First-principles data

Crystal & Space group & System & Method & Remark & Result \\
\hline
LiZn2F5 & Cmcm & - & r²SCAN & - & net moment 0.00 μB/atom \\
Pd$_6$TiLi & Fm$\bar{3}$m & - & r²SCAN & - & shear modulus 61 GPa; Young's modulus 164 GPa \\
Ni$_6$Pr$_{12}$Ge & Im$\bar{3}$ & - & r²SCAN & - & phonon-limited resistivity at 300 K along the best direction in r2SCAN 248.76 μΩ cm; ratio of the highest to the lowest resistivity by direction in r2SCAN 1.00; phonon-limited resistivity at 77 K by Ziman's formula in r2SCAN 56.13 μΩ cm; rise of the phonon-limited resistivity with temperature at 300 K in r2SCAN 0.340 % per K; Drude lifetime of the electrons at 300 K in r2SCAN 4.2 fs; plasma energy in r2SCAN 2.17 eV \\
Al$_{10}$MgO$_{16}$(10$\bar{1}$4) & R3m & - & r²SCAN & may be polar & surface energy 1.87 J/m2 \\
LiCrMo2O8 & P-1 & (001) surface & r2SCAN+U & - & surface energy 0.49 J/m2 \\
L10 GaTi & - & - & r²SCAN & - & density 6.33 g/cm³; energy above competing phases -18 meV/atom; cohesive energy 4.29 eV/atom; states at Fermi level 0.61 per eV per atom \\
Na13Cd3 & Amm2 & - & r2SCAN+rVV10 & - & width of the hyperbolic range of photon energy 0.00 eV; chroma C* 2; lightness L* 94; redness a* 0.00; yellowness b* 2; least plasma energy over polarisations 3.44 eV \\
β-InSe & P63/mmc & - & derived from AMSET without the carriers' screening of phonons (r2SCAN's bands fitted to HSE06's, with spin-orbit coupling), and from the phonons' Boltzmann equation (r2SCAN+rVV10) & - & peak figure of merit with holes at 300 K for the calculated lattice 0.0204 \\
Ag$_5$Ti$_2$ & I4/mmm & - & anisotropic Eliashberg theory in r2SCAN & - & superconducting temperature by anisotropic Eliashberg theory in r2SCAN, with any correction for spin-orbit coupling 0.0 K \\
zircon (ZrSiO$_4$) & - & temperature: 600 & HSE & - & lattice thermal conductivity in its best direction at 600 K by the Boltzmann equation in HSE06 11.40 W/(m K); mean lattice thermal conductivity with one isotope of each element at 600 K by the Boltzmann equation in HSE06 10.10 W/(m K); share of the heat-carrying phonons' scattering that is by four-phonon collisions at 600 K by the Boltzmann equation in HSE06 8.0 %; free path beyond which half of the heat is carried at 600 K by the Boltzmann equation in HSE06 20.3 nm; lattice thermal conductivity along a at 600 K by the Boltzmann equation in HSE06 9.32 W/(m K); lattice thermal conductivity along b at 600 K by the Boltzmann equation in HSE06 9.32 W/(m K) \\
Bi$_4$La$_2$O$_9$ & C2 & - & BSE on r2SCAN & - & linear dichroism of the O K edge 1.81 Mb; depth of the O K edge's first peak under the conduction band by the Bethe-Salpeter equation -1.7 eV \\
Ga$_2$SiTe & I$\bar{4}$2d & - & r²SCAN & - & lattice thermal conductivity along a at 300 K by the Boltzmann equation in r2SCAN 12.26 W/(m K); lattice thermal conductivity along b at 300 K by the Boltzmann equation in r2SCAN 12.26 W/(m K); lattice thermal conductivity along c at 300 K by the Boltzmann equation in r2SCAN 10.89 W/(m K); free path beyond which half of the heat is carried at 300 K by the Boltzmann equation in r2SCAN 156.7 nm; mean lattice thermal conductivity with one isotope of each element at 300 K by the Boltzmann equation in r2SCAN 12.19 W/(m K); share of the heat-carrying phonons' scattering that is by four-phonon collisions at 300 K by the Boltzmann equation in r2SCAN 9.5 % \\